Calculated properties

(100)-oriented TiN with 22.4 × 10¹⁴ oxygen atoms/cm² added to its bare surface, recoil ejection of Ti from the surface, outward normal impulse on the titanium atom, bound to the surface via 5 oxygen neighbors and recessed 2.15 Å from the highest atom, 0.71 nm² simulation cell at 0 K | r2SCAN (remark: not checked against measurements; the free atom's calculated spin isn't the real one's) | frozen-atom removal energy (to take neutral Ti far away with every atom frozen): 14.54 eV
amorphous Zn₂SiO₄ with one added Zn atom, total cell charge +2, mean over cells of the lowest-energy site | r2SCAN (remark: this method missed its lab check; a learned potential made the glass) | distance from Zn to its nearest atom: 1.94 Å
low-cristobalite SiO₂(101) (single-silanol coverage: 4.9 nm⁻²), gain peak (mostly the C-C stretch of CH bonded to two C and Hf) in the infrared difference spectrum (after less before, reacting groups only, field normal to the surface, 20 cm-1 line width) of the step O-H* + Hf(MeCp)2Me(OMe) → O-Hf(MeCp)Me(OMe)* + MeCpH, simulation cell of 1.6 nm² | r²SCAN+rVV10 (remark: not checked against measurements; the product may have lower forms) | infrared intensity gained (per cell, as that of one line of the same height): 2.4 km/mol
β-gallium sesquioxide [C2/m], Os dopant on a Ga site, charge +2, spin 3/2, on the Ga site with 6 O at a mean 2.00 Å, about Cs symmetry, nucleus: Os with 6 O at 1.92 to 2.00 Å, part of the defect and with the most spin | HSE06 (remark: transition-metal guests' couplings missed their lab check; much of the isotropic part may be the PAW potential's error; the PAW potential made test molecules' isotropic parts too large; the orbital term is left out, and may be large; the isotropic part lacks core polarization; in a test radical the isotropic part was over 25% off the all-electron value) | principal ¹⁸⁹Os hyperfine value (smallest in size): -311 MHz | principal ¹⁸⁹Os hyperfine value (middle in size): -316 MHz | principal ¹⁸⁹Os hyperfine value (largest in size): -316 MHz
(111) CaF₂ surface, reaction Ca(CO)* + 2 F* → Ca vacancy + CaF2(CO)(g) at a top Ca atom (originally bonded to 7 F), cell area 1.52 nm² | rev-vdW-DF2//r²SCAN+rVV10 (remark: not checked against measurements) | desorption energy of the etch product: 5.78 eV
interstitial O atom beneath the PtSi(011) surface with Si termination, b<a<c axes, O at 1.3 atoms per nm², lowest-energy site in the 0–2.37 Å depth range | RPBE on rescaled rev-vdW-DF2 geometries (remark: the same calculation in rev-vdW-DF2 missed its lab check on pure metals; metastable, as a structure with a displaced host atom lies lower; reference state: metastable, as a structure with a displaced host atom lies lower) | energy relative to O on the surface: 1.78 eV
the reaction N2* → 2 N* on Ir(211) precovered with 9.1 NH per nm², 1.09 nm² cell | r²SCAN+rVV10//rev-vdW-DF2 (remark: the same calculation in rev-vdW-DF2 missed its lab check on clean surfaces' barriers; the layer rearranges into a higher form than its reference, and a lower one may exist; the barrier may be too high, as the path starts above the reactants' lowest state) | activation barrier from the adsorbed reactant: 2.49 eV
the aqueous cleavage of the Si-N bond of Si(NH2)3-NH2 (a cluster model of silicon nitride) by HF2⁻, 2 further explicit waters, etchant at 1 mol/L, an alternative to the lowest path found, associative path | r²SCAN-D4/SMD//B3LYP-D4 (remark: this method missed its lab check; ωB97M-V's Si-N barriers are far below those from measured etch rates) | Gibbs energy barrier at 25 °C (largest rise from the reactants or any minimum reached first): 40.6 kJ/mol
MgO (magnesium monoxide), vanadium dopant on a Mg site, N↑ − N↓ equivalent to 0 μB at q = +3 and 1 μB at q = +2 | r2SCAN (remark: this method missed its lab check) | transition level above valence band (+3/+2): 0.22 eV | transition level below conduction band (+3/+2): 5.47 eV
In-Ga-Zn oxide (amorphous, 1:3:6 metal atomic ratio), O atom (bonded to 1 Ga and 2 Zn; 3.95 Å from the defect) at an O vacancy (charge +2; the missing O was bonded to 1 Ga and 3 Zn; nearest metals Zn at 2.2 Å, Ga at 2.3 Å, Zn at 2.5 Å, Zn at 2.6 Å and Ga at 3.1 Å) | HSE06 on r²SCAN geometries (remark: such values missed their lab check; a learned potential made the glass; includes a lasting rearrangement of the glass) | quadrupole coupling C_Q of ¹⁷O: 5.27 MHz
alpha-beryllium monoxide, missing O atom, N↑ − N↓ equivalent to 0 μB at q = +2 and 1 μB at q = +1 | r²SCAN + one-dimensional multiphonon theory with HSE06 coupling (remark: other routes probably dominate; such values missed their lab check badly, and real capture can be far faster) | direct multiphonon capture cross-section at 300 K (electron capture at charge +2): 1.7e-23 cm²
monoclinic hafnium(IV) oxide [P2₁/c], La–C defect pair (La_Hf–C_O), charge +2, spin 1/2, on the O site with 3 Hf at a mean 2.08 Å, about C1 symmetry, nucleus: Hf with 7 O at 2.04 to 2.26 Å and 1 C at 2.47 Å, 2.47 Å from the atom with the most spin | DD-PBE0 on HSE06 geometries | net spin on the atom (in its Voronoi cell): 0.034 electrons
the reaction Rh(acac)* → Rh(CH3C(O)CHC(CH2)O)* + H* on Rh(100), acac: acetylacetonate | r²SCAN+rVV10//rev-vdW-DF2 (remark: this method puts whole depositions too far uphill) | reaction energy (each species adsorbed separately): -0.46 eV
Al(N(CH3)2)2(CH3O) adsorbed on Al-terminated D023-ZrAl3(110) | optB88-vdW//rev-vdW-DF2 (remark: the same calculation in rev-vdW-DF2 missed its lab check) | adsorption energy (negative if bound): -3.46 eV | formation energy (against Al(s), CH4(g), NH3(g), H2O(g) and H2(g)): -0.08 eV
W (wolfram) [Im-3m], periodically ordered alloy containing 1 Hf_W per 16 W lattice sites, neutral W₁₅Hf supercell, space group Pm-3m, uniaxial tension along [100], transverse stresses relaxed | r2SCAN | volume change (at 15% tensile strain): 5.5 % | volume change (at 17.5% tensile strain): 5.9 % | volume change (at 20% tensile strain): 6.1 %
a-Ga-Zn-O (cation ratio Ga:Zn = 1:2), Ga atom (bonded to 5 O at 1.86 to 2.13 Å), pristine, quenched model 4 | r2SCAN (remark: such values missed their lab check; a learned potential made the glass) | quadrupole coupling C_Q of ⁷¹Ga: -10.4 MHz | field-gradient asymmetry η: 0.38
Co grown on Co(0001) by thermal ALD from Co(EtCp)2 and O₃, doses: 10 Pa for 2 s then 100 Pa for 10 s, with 5 s purges | a mean-field microkinetic model on rev-vdW-DF2 (worse than guessing on published processes) (remark: this model missed its lab check; the growth of metal is probably false, as such processes give oxides; may miss an oxide, with no Hubbard U; the model has no sink for the precursor's carbon, so any that stays limits growth; no sign that the precursor is stable; saturation is unsure, as dense layers rebuild the surface; rests on which adsorbates are assumed to crowd each other; the precursor may go on decomposing, so the real window may end far lower; the film may be impure) | highest temperature of the ALD window (scanned from 50 to 400 °C): 400 °C
polar orthorhombic HfO₂ (space group Pca2_1) with 12.5% of the cations replaced by Y and 6.25% by W, zero stress, single Hf₂₆Y₄W₂O₆₄ SQS, homogeneous polarization switching via Pbcm, O ions crossing the cation planes | r²SCAN+rVV10 (remark: this method missed its lab check; real films switch at far lower fields) | intrinsic coercive field from the path's steepest slope (forward): 21.2 MV/cm | intrinsic coercive field from the path's steepest slope (backward): 22.4 MV/cm
the reaction MoO(OH)I2* → MoO2I2* + H* on Mo(111) | harmonic transition-state theory on r²SCAN+rVV10//rev-vdW-DF2 (remark: the same calculation in rev-vdW-DF2 missed its lab check on barriers) | log10 of the forward rate constant in s⁻¹ (200 °C): 0.4 | log10 of the forward rate constant in s⁻¹ (300 °C): 2.5 | log10 of the forward rate constant in s⁻¹ (400 °C): 4.0
In-Ga-Zn oxide (amorphous, 5:1:6 metal atomic ratio), Zn atom (neighbours O at 1.95, 1.98 and 1.99 Å; H at 1.74 Å; nearest metal Zn at 2.75 Å; 1.74 Å from the defect) at an O vacancy holding one H (charge +1; as H on metal; the missing O was bonded to 3 In and 1 Zn; nearest metals Zn at 2.0 Å, In at 2.3 Å, In at 2.4 Å, In at 2.8 Å and In at 2.8 Å) | r2SCAN (remark: such values missed their lab check; a learned potential made the glass) | quadrupole coupling C_Q of ⁶⁷Zn: -18.0 MHz | field-gradient asymmetry η: 0.88
C on N's site beside a vacancy of N in free-standing monolayer h-BN | HSE06 (remark: such sites, shapes and spins missed their lab check) | net spin moment (charge +1): 1 μB | distance from the C atom to its nearest neighbour, B (charge +1): 1.50 Å | Bader charge of the C atom (charge +1): -2.12 e | net spin moment (charge 0): 0.0 μB | distance from the C atom to its nearest neighbour, B (charge 0): 1.42 Å | Bader charge of the C atom (charge 0): -2.61 e
aqueous Si-O hydrolysis of low-k OSG (cluster model Si(CH₃)(OH)₂-OH), 3 additional explicit water molecules, pure water, associative mechanism | ωB97M-V/SMD//B3LYP-D4 (remark: this method missed its lab check) | Gibbs energy of the reactant complex relative to the separated reactants (25 °C): 11.9 kJ/mol | Gibbs energy of the intermediate relative to the separated reactants (adduct, 25 °C): 115.6 kJ/mol | Gibbs energy of the product complex relative to the separated reactants (25 °C): 11.5 kJ/mol
ligand exchange [Zn(H₂O)₆]²⁺ + C₇H₃NO₄²⁻ ⇄ [Zn(C₇H₃NO₄)(H₂O)₄]⁰ + 2 H₂O in aqueous medium, ligand, in any protonation state: dipicolinate | ωB97M-V/C-PCM//B3LYP-D4 with no outer waters (remark: the same calculation in ωB97M-V/SMD missed its lab check) | log10 of the binding constant at 25 °C: 22.0
hydroxylated α-Al2O3(1-102), with 4.1 terminal OH and 4.1 bridging OH per nm², after adsorbing 4.9 HF per nm², cell area 1.22 nm² | r²SCAN+rVV10 (remark: the starting surface has a lower form) | mean Bader charge (added F bonded to 1 Al): -0.87 e | mean F-Al bond length (added F bonded to 1 Al): 1.746 Å
a Si dangling bond (backed by two Si and one O) near the interface of Al2O3 on Si(001), 0.6 Å into the Si from interface 2, the lower (001) face of Si against Al2O3, total charge 0, reaction: Si• + HF → Si-F + H | r²SCAN + harmonic transition-state theory (remark: one path at one site in one model; the released atom ends up bonded, not free; an end point may not be fully relaxed; more than one step, with one saddle converged; only H's modes are counted; no tunnelling; not checked against measurements) | kinetic isotope effect on the reverse rate, hydrogen over deuterium (at 125 °C): 2.5 | kinetic isotope effect on the reverse rate, hydrogen over deuterium (at 400 °C): 1.8
wurtzite AlN [P63mc], Hf on Al's site next to Hf on Al's site, in its lowest form at each charge | HSE06 (remark: the spin is unsure; not checked against measurements) | change in formation energy at a hydrostatic volume change of -1.5% (charge 0): 358 meV | change in formation energy at a hydrostatic volume change of +1.5% (charge 0): -347 meV | change in formation energy at +2% biaxial strain in the (001) plane (charge 0): -932 meV | change in formation energy at -1% strain under uniaxial stress along [100] in the most favourable orientation (charge 0): 114 meV | change in formation energy at +1% strain under uniaxial stress along [100] in the most favourable orientation (charge 0): -192 meV
calcium and zirconium co-doped AlN, hexagonal BN-like polymorph with planarity enforced, 16.7% and 16.7% of cation sites respectively, lattice-matched in plane to wurtzite (0001), biaxially strained by +2%, one SQS supercell (Al₃₂Ca₈Zr₈N₄₈) | LDA (remark: the same calculation in HSE06 missed its lab check) | computed band gap (counting any defect levels): 0.56 eV
bixbyite yttrium sesquioxide, Ge–Ca defect pair (Ge_Y–Ca_Y), charge +2, spin 1, on the Y site with 6 O at a mean 2.28 Å and the Y site with 6 O at a mean 2.28 Å, about C1 symmetry, nucleus: O with 2 Y at 2.24 to 2.29 Å and 1 Ca at 2.38 Å, with the most spin | r²SCAN on HSE06 geometries | quadrupole coupling eQVzz/h of ¹⁷O: -14.2 MHz | net spin on the atom (in its Voronoi cell): 0.793 electrons
near-interface interstitial H atom in the SiO₂-on-GaN(1-100) stack, site in a-SiO₂ at 2.9 Å from interface no. 2, bound to 1 O in the +1 state and to 2 Ga in the -1 state | HSE06 (remark: one site in one model; a metastable level; its depth differs with its charge; this method missed its lab check) | transition level above valence band of GaN (0/-1): 2.39 eV | transition level below conduction band of GaN (0/-1): 0.82 eV | transition level above valence band of amorphous SiO2 (0/-1): 3.57 eV | transition level below conduction band of amorphous SiO2 (0/-1): 3.90 eV
a-Ga-Zn-O (cation ratio Ga:Zn = 5:1), O atom (bonded to 2 Ga and 2 Zn; 2.59 Å from the defect) at an O vacancy holding two H (charge +2; as one H on metal and a hydroxyl; the missing O was bonded to 2 Ga and 1 Zn; nearest metals Ga at 1.8 Å, Ga at 2.1 Å, Zn at 2.5 Å, Ga at 2.9 Å and Ga at 3.1 Å) | HSE06 on r²SCAN geometries (remark: such values missed their lab check; a learned potential made the glass) | quadrupole coupling C_Q of ¹⁷O: 3.60 MHz
a-In-Ga-O (cation ratio In:Ga = 1:2), O atom (bonded to 1 In and 2 Ga; 2.85 Å from the defect) (the lower in coupling of 2 such) at an O vacancy holding two H (charge +2; as one H on metal and a hydroxyl; the missing O was bonded to 3 Ga; nearest metals Ga at 2.0 Å, Ga at 2.1 Å, Ga at 2.3 Å, Ga at 2.8 Å and Ga at 3.1 Å) | r2SCAN (remark: such values missed their lab check; a learned potential made the glass) | quadrupole coupling C_Q of ¹⁷O: 4.80 MHz | field-gradient asymmetry η: 0.24
GaP (gallium monophosphide), vacancy–N defect pair (v_P–N_P), charge 0, spin 1/2, about C1 symmetry, nucleus: Ga with 3 P at 2.38 to 2.48 Å, 3.94 Å from the atom with the most spin | PBEsol on HSE06 geometries (remark: this charge is never the stable one; the isotropic part lacks core polarization) | isotropic ⁶⁹Ga hyperfine coupling a: 442 MHz | axial ⁶⁹Ga hyperfine coupling b (A∥ = a + 2b): 11.2 MHz